Task: estimate the HSE06 ΔSCF on r²SCAN+rVV10 geometries result for a surface Hf atom (bonded to 6 O, and to Ru of the adsorbate; 1.9 Å below the adsorbate-free surface's top heavy atom) beside the adsorbed product of the step O-H* + Ru(EtCp)2 → O-Ru(EtCp)* + EtCpH on surface-hydroxylated m-HfO₂(1̄11) (2.3 OH_t and 2.3 OH_br per nm²) (adsorption density 0.76 nm⁻²) (remark: its lab check passed, but had no case like this; the product may have lower forms; less sure for a transition metal in a compound).
Answer: binding energy offset of the hafnium 4f7/2 photoemission peak from the substrate's own peak -0.31 eV